crystal & system & theory & remark & result \\
\hline
hexagonal La$_2$O$_3$(0001) hydroxylated to 10.0 OH groups/nm² & surface O atom (bonded to 3 La, and to Hf of the adsorbate; 0.9 Å below the adsorbate-free surface's top heavy atom) beside the adsorbed product of the step O-H* + HfCl4 → O-HfCl3* + HCl, surface coverage 0.83 nm⁻² & HSE06 ΔSCF on r2SCAN+rVV10 geometries & its lab check passed, but had no case like this; one of several forms of this termination; the surface is metastable, as it has a lower form; the product may have lower forms; a little less sure, as it converged slowly & binding energy E$_b$ of the oxygen 1s level with respect to the vacuum level of the surface without adsorbates (calibrated to one measured line) 533.08 eV \\
Ge(001)-(2×1) with first-layer atoms of Si and all other surface sites capped by H & reaction Cl* + H* → HCl(g) (recombinative desorption; both atoms leave one Si atom) with both atoms from the first of two neighbouring top atoms that aren't dimerised (SiH-Cl and SiH-H), A = 2.56 nm² per surface cell & HSE06-D3(BJ)//r2SCAN+rVV10 with a ωB97M-V cluster correction & r2SCAN+rVV10 missed its lab check on barriers & reaction barrier 2.90 eV; activation energy of the reverse reaction starting from the adsorbed products 0.52 eV \\
a-SiO$_2$ with 4.1 Si-CH$_3$ groups/nm² & etch step (*O)3Si(CH3) + HF(g) + H2O(g) → (*O)2SiF(CH3) + *OH + H2O(g) (HF breaking the Si-O back bond, with H2O as the proton's relay), Si site, reactant r(Si-O) = 1.61, 1.64, 1.66 Å and r(Si-C) = 1.84 Å, rupture of the 1.66 Å bond, A$_{cell}$ = 1.45 nm² & r2SCAN+rVV10 & may include the release of crowding strain; one patch of a glass that a learned potential made; one site of one small amorphous model & interatomic distance between the newly bonded Si and F atoms in the product 1.59 Å; interatomic distance between the newly bonded O and H atoms in the product 0.96 Å \\
clean tungsten (110) surface & reaction [C5HF6O2]* + Mo(CO)6 → [C5HF6O2]Mo(CO)5* + CO at a full inhibitor layer of hexafluoroacetylacetone (enol) (bound by Hhfac → C5HO2F6* + ½ H2; 2.0 per nm²), A = 1.48 nm² per cell & r2SCAN+rVV10 & not checked against measurements & reaction energy before product desorption, relative to the separated reactants -0.77 eV \\
individual H$_2$O molecule on an unsupported graphene monolayer containing a single-ring six-vacancy cluster with 6 N_C substitutions on its rim & dissociated and chemisorbed & r2SCAN+rVV10 & one such state, which may not be the lowest; the spin state depends on the k-mesh & net magnetic moment 0.00 μ_B \\
the aqueous conversion of [Sb(C6H6O7)(OH)] (distorted seesaw, singlet, ligand bound by 1 alcohol O and 2 carboxyl O, protonated at carboxyl O ×2) to [Sb(C6H5O7)(H2O)] (seesaw, singlet, ligand bound by 1 alcohol O and 2 carboxyl O, protonated at carboxyl O) & balanced by liquid water; ligand, in any protonation state: citrate & LC-ωPBE-D3(BJ)/SMD//B3LYP-D4 with no outer waters & not checked against measurements & standard free energy change ΔG° at 25 °C 7.2 kJ mol⁻¹ \\
V_S near the a-HfO$_2$/1L-MoS$_2$ interface & z = 1.5 Å into the ML MoS$_2$ from interface 2, site with 3 Mo nearest neighbours & HSE06+D3(BJ) & one site in one model & integrated spin density in charge state +1 1 μ_B; nearest Mo–Mo spacing across the vacancy for q = +1 3.18 Å; Hirshfeld spin moment of the Mo atom carrying the most spin, charge state +1 0.25 μ_B \\
the aqueous cleavage of the Zr-N bond of ZrF3-NHZr(OH)3 (a cluster model of the oxidised surface of a nitride of Zr) by HF with H3O⁺ & 3 further explicit waters, etchant at 1 mol/L, its parts already together, a path on which the metal first binds the new group & PBE0-D3(BJ)/SMD//B3LYP-D4 & this method missed its lab check; includes the metal's uptake of water; the metal may hold too few waters; forms with a further bridge, which can be much lower, were left out & G(reactant complex) − G(separated reactants) at 25 °C -170.5 kJ mol⁻¹; ΔG‡(TS1) vs. separated reactants (Zr–F formation, 25 °C) -139.4 kJ mol⁻¹; relative Gibbs energy ΔG of the intermediate (bond uncleaved, incoming non-water group bound to the metal, 25 °C, separated reactants as zero) -206.1 kJ mol⁻¹; free energy of the second transition state (Zr–N bond breaking and hydrogen transfer) with respect to the isolated reactants at 25 °C -147.1 kJ mol⁻¹; Gibbs free energy of the product complex relative to the separated reactants at 25 °C -248.8 kJ mol⁻¹ \\